DFT results

[GGA-PBE] CoNiGeSi (Pm), +6.75% shear strain between [001] and [010]: average DOS within approximately ±0.2 eV of the Fermi level = 0.385 states/eV per atom
[DFT-LDA] orthorhombic nickel monogermanide (No. 62), -1% biaxial strain in the (001) plane: average DOS within approximately ±0.2 eV of the Fermi level = 0.321 states/eV per atom
[SCAN] SnSiGe2 (R3m), +3% biaxial strain in the (0001) plane: average DOS within approximately ±0.2 eV of the Fermi level = 0.043 states/eV per atom, strain energy = 19.85 meV per atom, direction-averaged in-plane stress σip (positive for tension) = 4.060 GPa
[GGA-PBEsol] CuAl3 (Pm-3m): average DOS within approximately ±0.2 eV of the Fermi level = 0.350 states/eV per atom, isotropic shear modulus μ (Hill approximation) = 39.45 GPa, Young's modulus E in the Hill approximation = 104.6 GPa, ΔE (vs. C2/m phase) = 12.72 meV per atom, Poisson's ratio (Voigt–Reuss–Hill average) = 0.326, vL (polycrystal) = 6.133 km s⁻¹
[WC] tetragonal barium niobium tin oxide (Ba2NbSnO6) (No. 123): average DOS within approximately ±0.2 eV of the Fermi level = 0.416 states/eV per atom
[GGA-PBEsol] TiB (Pnma): average DOS within approximately ±0.2 eV of the Fermi level = 0.497 states/eV per atom
[GGA-PBEsol] tetragonal Fe-Co-Pd compound Fe2CoPd (No. 123), -4.5% biaxial strain in the (001) plane: average DOS within approximately ±0.2 eV of the Fermi level = 0.963 states/eV per atom, average band velocity magnitude at EF = 3.056 10⁵ m/s, spin polarization near EF = -62.27 %, largest local spin magnetic moment μ_spin = 2.771 μB
[GGA-PBE] monoclinic C2GeSi (No. 12), at 3 GPa: average DOS within approximately ±0.2 eV of the Fermi level = 0.155 states/eV per atom
[r2SCAN meta-GGA] orthorhombic platinum palladium silicide (PtPdSi2) (No. 31), at 3 GPa: average DOS within approximately ±0.2 eV of the Fermi level = 0.220 states/eV per atom
[vdW-DF-C09] tetragonal barium lead niobium oxide (BaPbNb2O6) (No. 123), on the lattice of BaPbTi2O6 (remark: doubtful): average DOS within approximately ±0.2 eV of the Fermi level = 0.260 states/eV per atom
[GGA-PBEsol] NiAs-type chromium(II) telluride, -1% uniaxial strain along [11-20]: average DOS within approximately ±0.2 eV of the Fermi level = 0.726 states/eV per atom, average band velocity magnitude at EF = 3.733 10⁵ m/s, spin polarization near EF = 42.22 %, largest local spin magnetic moment μ_spin = 3.183 μB, strain energy = 0.486 meV per atom, applied uniaxial stress (σ > 0 for tension) = -0.794 GPa [experimental value: unstrained CrTe (NiAs type, P63/mmc): ordered moment = 2.45 μB (for Cr)]
[GGA-PBEsol] hcp Pt (P63/mmc): average DOS within approximately ±0.2 eV of the Fermi level = 1.859 states/eV per atom, E − E_fcc = 62.85 meV per atom
[optB88-vdW] orthorhombic hafnium tantalum germanide (HfTa2Ge6) (No. 21), -3% biaxial strain in the (100) plane, other dimensions held: average DOS within approximately ±0.2 eV of the Fermi level = 0.244 states/eV per atom
[rev-vdW-DF2] trigonal PbSi2C2Sn (No. 156): average DOS within approximately ±0.2 eV of the Fermi level = 0.294 states/eV per atom
[GGA-PBE] monoclinic strontium calcium nickel arsenide (SrCaNi4As4) (No. 12), +1% uniaxial strain along [100]: average DOS within approximately ±0.2 eV of the Fermi level = 0.523 states/eV per atom
[WC] tetragonal strontium titanium tantalum oxide (Sr2TiTaO6) (No. 123), +3% uniaxial strain along [100]: average DOS within approximately ±0.2 eV of the Fermi level = 0.206 states/eV per atom, strain energy = 10.94 meV per atom, applied uniaxial stress (σ > 0 for tension) = 9.034 GPa